DFT results

[HSE06 ΔSCF] amorphous HfO2 on amorphous Al2O3, Al atom (bonded to 4 O at 1.73 to 1.85 Å; 2.0 Å from the defect's centre; 1.4 Å into the amorphous Al2O3 from the interface) at an O vacancy (charge +2; 0.5 Å into the amorphous Al2O3 from the interface) in a stack (remark: atoms' shifts narrowly missed their lab check; one small model of the interface; includes a wider rearrangement of the stack; the frozen core made Al's shifts 12% off in test molecules): EB(Al 2p, with defect) − EB(Al 2p, same atom without defect) = 1.04 eV
[DFT (PBEsol)] wurtzite GaN with 33.3% Zn and 16.7% Ta on the cation sublattice, unstressed, disorder represented by a single Ga24Zn16Ta8N48 quasirandom cell (remark: not checked against measurements): a-axis lattice parameter = 3.260 angstrom, c-axis lattice constant = 5.210 angstrom
[ωB97M-V//ωB97X-D3(BJ)] gaseous Ni(MeCp), name: (methylcyclopentadienyl)nickel: lowest-energy spin multiplicity = 2
[rev-vdW-DF2//r2SCAN+rVV10] ZrCp(NMe2)3 adsorbed on bare AlN(10-10), coverage 0.59 per nm², reacted: split into ZrC9H17N2 (on Al and N) and C2H6N (on Al), 1 Zr-N bond opened (remark: not checked against measurements; other products may be lower): energy of reactive adsorption from the gas phase, negative for exothermic adsorption = -4.73 eV
[ωB97M-V//r2SCAN+rVV10] Si0.5Ge0.5(100)-(2×1):H (1 H per dimer atom), reaction Si-H* + SiMe3(NMe2) → Si-NMe2* + SiHMe3 (SiMe3(NMe2) = (dimethylamino)trimethylsilane), 1.22 nm² of surface per supercell (remark: not checked against measurements; one random arrangement of the alloy): energy of the adsorbed products relative to the separated reactants = -0.45 eV, reaction energy to the fully separated products, referenced to the separated reactants = -0.11 eV, desorption energy of the gaseous by-product = 0.34 eV
[r2SCAN-D4/SMD//B3LYP-D4 with 12 explicit outer waters] the aqueous equilibrium [FeF3(H2O)3]⁻ ⇌ [FeF3(OH)(H2O)2]²⁻ + H⁺ (remark: the same calculation in ωB97M-V/SMD missed its lab check; the method's mean absolute error on like measurements is 2.6 log units): ionisation constant pKa at 25 °C = 11.5
[transition-state theory on r2SCAN+rVV10] bare Cu(111) slab, reaction C4H4N* + H2 → pyrrole + H* at a full inhibitor layer of pyrrole (bound by pyrrole → C4H4N* + ½ H2; 4.0 per nm²), supercell area 1.48 nm², p_gas = 10 Pa (remark: this method missed its lab check on layers' densities and losses): kB T² d ln k/dT for the reaction from the adsorbed state at 250 °C = 0.73 eV, log10(ν / s⁻¹) of the reaction out of the adsorbed state at 250 °C = 9.7, base-10 logarithm of the unimolecular rate constant from the adsorbed state in s⁻¹ at 250 °C = 2.6, lg(k_rev/s⁻¹), T = 250 °C = 0.6, Arrhenius activation energy for desorption of the gaseous product at 250 °C = 0.96 eV, log10 A (s⁻¹) for desorption of the gaseous product at 250 °C = 17.1
[scalar-relativistic r2SCAN] neutral Ne atom interacting with a neutral Bi atom in vacuum, lowest of the calculated electronic states: HOMO eigenvalue at an interatomic distance of 0.6 Å = -4.36 eV, HOMO eigenvalue at an interatomic distance of 0.7 Å = -4.15 eV, HOMO eigenvalue at an interatomic distance of 0.8 Å = -4.37 eV, HOMO eigenvalue at an interatomic distance of 0.9 Å = -5.18 eV, HOMO eigenvalue at an interatomic distance of 1 Å = -4.47 eV, HOMO eigenvalue at an interatomic distance of 1.1 Å = -4.04 eV
[r2SCAN ΔSCF on HSE06 geometries] SiO2 on Si0.75Ge0.25(110) strained to Si, Si atom (bonded to 2 Si at 2.35 to 2.38 Å and 1 Ge at 2.39 Å; 2.1 Å from the defect's centre; 4.8 Å into the Si0.75Ge0.25 from the interface) at a Si vacancy (charge -2; 4.5 Å into the Si0.75Ge0.25 from the interface) in a stack (remark: atoms' shifts narrowly missed their lab check; one small model of the interface; the frozen core made Si's shifts 12% too large in test molecules): Si 2p XPS chemical shift relative to the average binding energy inside defect-free Si0.75Ge0.25 = -1.11 eV
[r2SCAN+rVV10] fluorinated monoclinic HfO2(-111), with 18.3 F per nm², ligand transfer F* + AlCl(CH3)2 → CH3* + AlFCl(CH3), which hands CH3 to a top Hf atom (originally bonded to 5 F and 3 O; already with 2 CH3 in place of as many F), 1.31 nm² cell (remark: the starting surface has a lower form; the surface is metastable, as it has a lower form): C-Hf separation at the saddle point (bond formed in the reaction) = 2.26 angstrom, Al-F separation at the saddle point (bond formed in the reaction) = 1.76 angstrom, Al-C separation at the saddle point (bond broken in the reaction) = 2.42 angstrom, lower limit of the imaginary vibrational frequency at the transition state = 44 cm-1
[r2SCAN on r2SCAN+rVV10 geometries] bare monoclinic ZrO2(001), surface O atom (bonded to 4 Zr; 2.0 Å below the surface's top heavy atom; one of 4 alike) (remark: the surface is metastable, as it has a lower form): ground-state Bader charge of O = -1.36 e, final-state partial charge on O from Bader analysis, including the charge of the core hole = -0.84 e
[harmonic transition-state theory on optB88-vdW//rev-vdW-DF2] dissociation of adsorbed H2 into 2 H adatoms on Mo(110) at a Cp coverage of 2.3 nm⁻², slab area 1.75 × 10⁻¹⁴ cm² per cell (remark: the same calculation in rev-vdW-DF2 missed its lab check on clean surfaces' barriers): log10 of the reverse rate coefficient in s⁻¹ per surface site at 300 °C, for unit coverages of the reacting species = 5.5, decadic logarithm of the reactive sticking coefficient at 300 °C in the absence of blocking by the layer = 0.0
[hybrid DFT (HSE06)] hydrogen interstitial close to the amorphous Al2O3/amorphous InGaZnO4 interface, on the a-InGaZnO4 side, 4.7 Å from interface 1, bonds: 1 O at charge +1, 1 In and 1 Zn at charge -1 (remark: one site in one model): net spin polarization N↑ − N↓ in charge state +1 = 0.00 Bohr magnetons, minimum bond length at the H atom (H–O bond), charge state +1 = 0.988 angstrom, IAO charge of the H atom, charge state +1 = 0.37 e
[r2SCAN+rVV10] α-AlF3(11-20) slab, ligand transfer F* + TiCl4 → Cl* + TiFCl3, which hands Cl to a top Al atom (originally bonded to 5 F), periodic surface cell, 1.39 nm² in area: Bader charge of the reacting Al atom at the transition state = 2.63 e, Bader charge of the reacting F atom at the transition state = -0.81 e, Bader charge of the reacting Ti atom at the transition state = 2.17 e, Bader charge of the reacting Cl atom at the transition state = -0.73 e
[transition-state theory on ωB97M-V//r2SCAN+rVV10] a-Ta2O5 with an OH site density of 4.7 sites/nm², reaction O-H* + HfCl4 → O-HfCl3* + HCl at a full inhibitor layer of butylphosphonic acid (bound by BuPO3H2 + OH* → PC4H10O3* + H2O; 4.7 per nm²), less one molecule per cell,, supercell area 1.27 nm², p_gas = 10 Pa (remark: not checked against measurements; an unconfirmed saddle; one patch of a glass that a learned potential made; the reference layer relaxed to a lower form; the slab has a lower form; with estimated vibrations): base-10 logarithm of the unimolecular rate constant from the adsorbed state in s⁻¹ at 250 °C = -9.7
[DFT (r2SCAN)] a Si dangling bond (backed by three O) near the interface of SiO2 on Si(001) (model 2), 2.6 Å into the amorphous SiO2 from interface 1, total charge 0, reaction: Si• + HF → Si-F + H (remark: one path at one site in one model; the released atom ends up bonded, not free; the reactants have a lower arrangement; not checked against measurements): formation energy of the initial state from the neutral dangling bond and gas-phase HF = 0.24 eV